Calculated properties

Formula; System; Functional; Remark; Ta-C distance in the transition state (breaking bond) [Å]; Magnitude of the transition state's imaginary frequency (rigid slab) [cm-1]; Net Bader charge on the adsorbate in the transition state [e]; Zero-point correction to the forward barrier [eV]
the reaction Ta(CH3)3Cl2* → Ta(CH3)2Cl2* + CH3* on Si-terminated TaSi2(10-12) precovered with 3.9 N(CH3)2 per nm²; 1.53 nm² cell; rev-vdW-DF2; "the layer rearranges into a higher form than its reference, and a lower one may exist; getting through the layer probably has a higher barrier"; 3.78; 239; -1.24; 0.07
the reaction TaH3Cp2* → TaH3(Cp)* + (Cp)* on N-terminated ε-TaN(10-11); -; rev-vdW-DF2; it probably has a faster way to split; 3.19; 54; -1.28; -0.10